First-principles data

Crystal	Space group	Case	Theory	Remark	Result
Ta-site Be in amorphous Ru$_{50}$Ta$_{50}$	-	mean over sites	r²SCAN	a learned potential made the glass	magnetic moment per Be atom 0 μ_B; distance from Be to its nearest neighbor 2.38 angstrom
amorphous multicomponent oxide with In, Ga and Zn cations in a mole ratio of 2:1:3	-	Zn atom (bonded to 4 O; 3.65 Å from the defect) at interstitial H (charge -1; as H on metal; nearest metals Zn at 1.7 Å, Ga at 1.8 Å, In at 2.6 Å, Ga at 3.0 Å and Zn at 3.0 Å)	LAK on r2SCAN geometries	such values missed their lab check; a learned potential made the glass; usually not the lowest form at this charge	C_Q(⁶⁷Zn) 12.6 MHz
ruthenium metal (Ru)	P6$_3$/mmc	interstitial sulfur diffusion, at the highest saddle for diffusion within the (001) plane, S next to 7 Ru	r²SCAN	rough, from a coarse k-mesh	trace of the relaxation volume tensor 19.9 Å3
Ge(111), with one H on each top Ge atom	-	band of the Ge-H stretch of GeH bonded to three Ge (the higher in wavenumber of 2 such; 2 modes per cell) at the reacting site after the step Ge-H* + SiMe3(NMe2) → Ge-SiMe3* + HNMe2, 1.2 nm² cell	rev-vdW-DF2	not checked against measurements; the product may have lower forms	infrared intensity I$_⊥$ (per cell, field perpendicular to the surface plane) 39 km/mol
zinc sulphide (ZnS)	F$\bar{4}$3m	phosphorus replacing sulfur at the intrinsic stacking fault on the (111) plane, charge -1	HSE06 on r2SCAN geometries	not checked against measurements	dopant segregation energy at the site closest to the fault plane, taken from the side of the polar fault with the lower dopant energy, negative values meaning segregation is favored 0.024 eV; dopant segregation energy at the most favorable site near the fault, taken from the side of the polar fault with the lower dopant energy, negative values meaning segregation is favored 0.000 eV
bare Mo(110)	-	ordered monolayer of the thiol C6HF5S (R-SH → RS* + ½ H2, R = pentafluorophenyl), 3.58 molecules per nm², 2 per cell	optB88-vdW on rev-vdW-DF2 geometries	this kind of calculation missed its lab check; such changes were mostly too negative; noisy by about 0.05 eV	work-function modification Δϕ due to the coating 0.27 eV
Zn replacing Si near the interface of an amorphous SiO$_2$ layer on amorphous InGaZnO$_4$	-	0.8 Å into the amorphous SiO2 from interface 2, at a site bonded to 4 O	r²SCAN	one site in one model; a metastable level in HSE06; includes a wider rearrangement of the stack; involves a charge at which the stack's own anions bond to each other; not converged with the cell's size; the same calculation in HSE06 missed its lab check	thermodynamic charge-state transition energy (0/-1) measured from the valence band top of amorphous InGaZnO$_4$ 0.66 eV
V_W near the a-HfO$_2$/1L-WSe$_2$ interface	-	3.2 Å into the monolayer WSe2 from interface 1, at a site bonded to 6 Se	r2SCAN+rVV10	one site in one model; the carrier is trapped on other atoms nearby; the defect moves or rebonds away from this site; not converged with the cell's size; the same calculation in HSE06 missed its lab check	disproportionation energy U_eff for 2 D^q → D^(q+1) + D^(q−1), q = +2 0.49 eV
the gas-phase dissociative ionization e⁻ + V(NMe2) → V + NMe2⁺ (rearranged) + 2 e⁻	-	-	r2SCAN-D4//ωB97X-D3(BJ)	not checked against measurements; a ground state's spin is unsure	thermodynamic threshold energy at 0 K 9.48 eV
Al$_3$Hf	I4/mmm	0.2 at.% excess Al, D022 structure	PBEsol + transition-state theory with r2SCAN vibrations	the same calculation in r2SCAN missed its lab check on diffusion in compounds; a lower path may exist	Arrhenius activation energy of the basal-plane mass-transport diffusion coefficient of Al (not the tracer coefficient) at 300 °C 1.71 eV; lg(D$_{⊥c}$/(cm²/s)) of Al, net-transport non-tracer diffusivity, T = 100 °C -26.2; lg(D$_{⊥c}$/(cm²/s)) of Al, net-transport non-tracer diffusivity, T = 300 °C -18.1; lg(D$_{⊥c}$/(cm²/s)) of Al, net-transport non-tracer diffusivity, T = 400 °C -15.9
cubic Sc2O3	Ia-3	interstitial H, in the lowest form on its migration path	r²SCAN	a rival form or path lies close; not checked against measurements	lowest principal value of the elastic dipole tensor for q = -1, E$_F$ = E$_{VBM}$ (positive = expansive) 2.4 eV; middle of the three eigenvalues of the elastic dipole P, charge state q = -1, Fermi level pinned at the VBM, P > 0 for expansion 4.8 eV; highest principal component of the elastic dipole tensor, P$_{max}$ (charge state -1, Fermi level at the valence band maximum, positive for expansion of the host) 4.8 eV
ceria (CeO₂)	-	substitutional Cu on the Ce site	r²SCAN	this charge state isn't settled	nearest-neighbour Cu–O distance, charge state +5 1.84 angstrom; distance of the Cu atom from the lattice site, charge +5 1.14 angstrom; nearest-neighbour Cu–O distance, charge state +2 1.83 angstrom; distance of the Cu atom from the lattice site, charge +2 1.12 angstrom; nearest-neighbour Cu–O distance, charge state -1 1.84 angstrom; distance of the Cu atom from the lattice site, charge -1 1.12 angstrom
H-saturated Si(100)-2×1 (two H per dimer, one on each Si)	-	reaction Si-H* + Zr(NEtMe)4 → Si-Zr(NEtMe)3* + HNEtMe (ligand exchange on a hydrogen-ended surface), 1.18 nm² cell	r2SCAN+rVV10	crowded by its periodic images; the saddle covers only part of the step	TS bond length of the new H-N bond 1.35 angstrom; TS bond length of the new Zr-Si bond 4.53 angstrom; saddle-point distance R(Si···H) of the bond broken in the reaction 1.81 angstrom; saddle-point distance R(Zr···N) of the bond broken in the reaction 2.21 angstrom; transition-state ν$_{imag}$ (lower bound) 979 cm^-1
PSG with a 1:8 P:Si atomic ratio (modeled as Si$_{32}$P$_4$O$_{74}$)	-	reaction Si-O + CH3OH → Si-OCH3 + H-O of one molecule with one Si-O bond, at one 1.63 Å bond picked for a low transition state, with the attacked Si bonded to 4 O, and the leaving O to 1 P and 1 Si at an angle of 155° to the bond	r2SCAN+rVV10	the glass is a bond-switching model	ΔZPE of the pre-reaction complex (vs. free molecule + bare glass) 0.12 eV; ZPE-corrected minus uncorrected reaction energy (both measured from the free gas and the empty glass) 0.08 eV
hexagonal germania	-	sulfur-on-oxygen substitution adjacent to a vacancy on the oxygen sublattice (S$_{\mathrm{O}}$–V$_{\mathrm{O}}$), in the lowest form on its migration path	PBEsol	a rival form or path lies close; depends on the cell's size; not checked against measurements	charge-state +2 relaxation volume, Fermi level pinned to the valence band edge -3.6 Å3; defect relaxation volume in charge state +2 at E$_F$ = E$_{CBM}$ 6.4 Å3
reaction CN* → C* + N* on Al/Cu-terminated θ-CuAl2(101)	-	-	harmonic transition-state theory on r2SCAN+rVV10//rev-vdW-DF2	the same calculation in rev-vdW-DF2 missed its lab check on barriers; the saddle has no imaginary mode on a rigid slab; the surface itself rearranges	lg(k$_{fwd}$/s⁻¹) at 200 °C -5.7; lg(k$_{fwd}$/s⁻¹) at 300 °C -2.5; lg(k$_{fwd}$/s⁻¹) at 400 °C -0.3
formation of 2 OH* from H$_2$O$_2$* on Ir(111) at a precoverage of 2.9 CH$_2$CHCH$_2$ nm⁻²	-	1.03 nm² cell	r2SCAN+rVV10//rev-vdW-DF2	the same calculation in rev-vdW-DF2 missed its lab check on clean surfaces' barriers	E$_a$ from the adsorbed reactant 0.06 eV; reverse activation barrier from the separately adsorbed products 3.03 eV
fully strained Si$_{0.5}$Ge$_{0.5}$ epilayer on (001)-oriented silicon	-	Ge atom (bonded to 3 Si at 2.40 to 2.67 Å and 1 Ge at 2.52 Å; 2.1 Å from the defect's centre; 6.0 Å into the Si0.5Ge0.5 from the interface) at a Ge vacancy (charge -2; 4.9 Å into the Si0.5Ge0.5 from the interface) in a stack	r2SCAN ΔSCF on HSE06 geometries	atoms' shifts narrowly missed their lab check; one small model of the interface	Ge 2p CLS vs. the mean BE in the defect-free Si$_{0.5}$Ge$_{0.5}$ interior -0.89 eV
polar orthorhombic (Pca21) ZrO2 with Ca on 3.12% of the cation sites, compensating vacancies on 1.56% of the O sites and uncompensated vacancies on 3.12% of the O sites	-	stress-free, one quasi-random Zr31CaO61 cell, uniform polarization reversal with the polar and spacer layers swapping roles	r²SCAN	not checked against measurements; an electronic state is unsure	polarization switching barrier 36.4 meV per formula unit; energy offset of the reversed-polarization state from the starting state, without dopant migration 27.8 meV per formula unit; half the switched polarization along c 48.3 μC cm⁻²
hexagonal La2O3	P-3m1	Ag on La's site	DD-RSH-CAM	a further charge may be stable; a lower state may be missing	minimum stable charge q$_{min}$ -4 e
cubic cadmium telluride	-	cadmium–tellurium divacancy (V$_{\mathrm{Cd}}$–V$_{\mathrm{Te}}$), charge 0, atom: Cd with 3 Te at 2.76 to 2.78 Å, 3.5 Å from the defect	PBEsol ΔSCF on r2SCAN geometries	such values missed their lab check, which had only other elements	Cd 3d XPS chemical shift relative to the defect-free host 0.48 eV
am-Ga$_2$O$_3$	-	Ga atom (neighbours O at 1.82, 1.85, 1.88 and 1.97 Å; nearest metal Ga at 2.82 Å; 2.32 Å from the defect) at an O vacancy (charge +2; the missing O was bonded to 4 Ga; nearest metals Ga at 2.1 Å, Ga at 2.1 Å, Ga at 2.3 Å, Ga at 2.4 Å and Ga at 3.1 Å)	HSE06 on r2SCAN geometries	such values missed their lab check; a learned potential made the glass	C_Q (e²qQ/h) of ⁷¹Ga 41.2 MHz; η (EFG) 0.56
Nb	Im-3m	free-standing 1.17 nm thick (110) film, 5 atomic layers, with 6.4 O atoms/nm² adsorbed in an ordered layer on the top face	RPBE on rescaled r2SCAN geometries	-	density of states at the Fermi energy per conductor atom 1.38 states/(eV atom)
zinc-blende gallium(III) arsenide	F$\bar{4}$3m	oxygen-on-arsenic substitution adjacent to a silicon-on-gallium substitution (O$_{\mathrm{As}}$–Si$_{\mathrm{Ga}}$), in its lowest form at each charge	r²SCAN	-	lowest eigenvalue of the elastic dipole tensor in charge state 0 (positive for lattice expansion) -16.0 eV; intermediate eigenvalue of the elastic dipole tensor in charge state 0 (positive for lattice expansion) -13.1 eV; largest principal value of the elastic dipole tensor in charge state 0 (positive for lattice expansion) 0.1 eV